Calculated properties

PBE0-D3(BJ)//ωB97X-D3(BJ) run on polar dissociation of an isolated GaCl(PH3) molecule to Ga(PH3)⁺ and Cl⁻ by electron impact (remark: not checked against measurements) finished: thermodynamic threshold energy at 0 K = 6.48 eV
B2GP-PLYP-D3(BJ)//ωB97X-D3(BJ) run on gas-phase electron-impact dissociative ionization e + SiHClBrI → SiClBrI⁺ + H + 2e (remark: not checked against measurements) finished: thermodynamic threshold energy at 0 K = 11.09 eV
r²SCAN-D4//ωB97X-D3(BJ) run on gas-phase ion-pair formation e⁻ + Ni(CNMe) → Ni⁺ + CNMe⁻ (as loosely held pieces) + e⁻, CNMe: methyl isocyanide (remark: not checked against measurements) finished: thermodynamic threshold energy at 0 K = 10.30 eV
ωB97M-V//ωB97X-D3(BJ) run on gas-phase dissociative ionization e⁻ + HfMe(NMe2)2 → Hf(NMe2)2 + CH3⁺ + 2 e⁻ (remark: not checked against measurements) finished: thermodynamic threshold energy at 0 K = 12.65 eV
CCSD(T)//ωB97X-D3(BJ) run on gas-phase dissociative electron attachment e⁻ + InMe2(NSi2H6) → InMe2 + NSi2H6⁻ (remark: not checked against measurements) finished: thermodynamic threshold energy at 0 K = 0.79 eV
ωB97M-V//ωB97X-D3(BJ) run on gas-phase ion-pair formation e⁻ + CaMe2 → CaMe⁺ + CH3⁻ + e⁻ (remark: not checked against measurements) finished: thermodynamic threshold energy at 0 K = 7.59 eV
CCSD(T)//ωB97X-D3(BJ) run on gas-phase ion-pair formation e⁻ + SiMe3(NH2) → SiMe2(NH2)⁺ + CH3⁻ + e⁻ (remark: not checked against measurements) finished: thermodynamic threshold energy at 0 K = 9.55 eV
r²SCAN-D4//ωB97X-D3(BJ) run on the gas-phase dissociative electron attachment e⁻ + TeMe(SiH3) → TeMe⁻ + SiH3 (remark: not checked against measurements) finished: thermodynamic threshold energy at 0 K = 0.86 eV
ωB97M-V//ωB97X-D3(BJ) run on the gas-phase dissociative electron attachment e⁻ + SiH3(nBu) → SiH2(nBu)⁻ + H (remark: not checked against measurements) finished: thermodynamic threshold energy at 0 K = 2.65 eV
ωB97M-V//ωB97X-D3(BJ) run on polar dissociation of an isolated MoClBr molecule to MoBr⁺ and Cl⁻ by electron impact (remark: not checked against measurements) finished: thermodynamic threshold energy at 0 K = 8.27 eV
r²SCAN-D4//ωB97X-D3(BJ) run on the gas-phase ion-pair formation e⁻ + GeH(NH2)2 → Ge(NH2)2⁺ + H⁻ + e⁻ (remark: not checked against measurements) finished: thermodynamic threshold energy at 0 K = 9.12 eV
PBE0-D3(BJ)//ωB97X-D3(BJ) run on I⁺ fragment ion production via e⁻ + SiI3 → SiI2 + I⁺ + 2e⁻ in the gas phase (remark: not checked against measurements) finished: thermodynamic threshold energy at 0 K = 12.13 eV
B2GP-PLYP-D3(BJ)//ωB97X-D3(BJ) run on the gas-phase dissociative electron attachment e⁻ + FeCpCl(CO)2 → FeCl(CO)2 + Cp⁻ (remark: not checked against measurements; a ground state's spin is unsure; spin-contaminated) finished: thermodynamic threshold energy at 0 K = 1.49 eV
CCSD(T)//ωB97X-D3(BJ) run on the gas-phase dissociative electron attachment e⁻ + SnH3I → SnH3⁻ + I (remark: not checked against measurements) finished: thermodynamic threshold energy at 0 K = 0.84 eV
PBE0-D3(BJ)//ωB97X-D3(BJ) run on gas-phase ion-pair formation e⁻ + SnMe3(NHtBu) → SnMe3⁻ + NHtBu⁺ (rearranged) + e⁻ (remark: not checked against measurements) finished: thermodynamic threshold energy at 0 K = 6.39 eV
r²SCAN-D4//ωB97X-D3(BJ) run on gas-phase DEA channel Cr(OH)2 + e⁻ → Cr(OH)⁻ + OH (remark: not checked against measurements) finished: thermodynamic threshold energy at 0 K = 3.52 eV
CCSD(T)//ωB97X-D3(BJ) run on dissociative attachment process e + TaHF3 → H + TaF3⁻ in the gas phase (remark: not checked against measurements) finished: thermodynamic threshold energy at 0 K = 1.75 eV
r²SCAN-D4//ωB97X-D3(BJ) run on F⁺ fragment ion production via e⁻ + ClF4 → ClF3 + F⁺ + 2e⁻ in the gas phase (remark: not checked against measurements) finished: thermodynamic threshold energy at 0 K = 18.68 eV
r²SCAN-D4//ωB97X-D3(BJ) run on the gas-phase dissociative ionization e⁻ + HMe-amd → CH3NC(CH3)NH⁺ (rearranged) + CH3 + 2 e⁻, parent molecule: N,N'-dimethylacetamidine finished: thermodynamic threshold energy at 0 K = 9.46 eV
r²SCAN-D4//ωB97X-D3(BJ) run on gas-phase dissociative electron attachment e⁻ + BiMe2 → BiMe + CH3⁻ (remark: not checked against measurements) finished: thermodynamic threshold energy at 0 K = 1.74 eV
PBE0-D3(BJ)//ωB97X-D3(BJ) run on the gas-phase dissociative electron attachment e⁻ + Ga(O)H → GaH⁻ + O (remark: not checked against measurements) finished: thermodynamic threshold energy at 0 K = 3.99 eV
ωB97M-V//ωB97X-D3(BJ) run on electron-induced ion-pair dissociation of gaseous Mo(C4H6)(CO)4 into CO⁺ and Mo(C4H6)(CO)3⁻, ligand: butadiene (remark: not checked against measurements) finished: thermodynamic threshold energy at 0 K = 13.88 eV
PBE0-D3(BJ)//ωB97X-D3(BJ) run on gas-phase dissociative electron attachment e⁻ + TaCl2(NMe2) → TaCl(NMe2)⁻ + Cl (remark: not checked against measurements; a ground state's spin is unsure) finished: thermodynamic threshold energy at 0 K = 4.22 eV
ωB97M-V//ωB97X-D3(BJ) run on gas-phase electron-impact dissociative ionization e + WOCl4(C2H4) → WOCl3(C2H4)⁺ + Cl + 2e (remark: not checked against measurements) finished: thermodynamic threshold energy at 0 K = 10.63 eV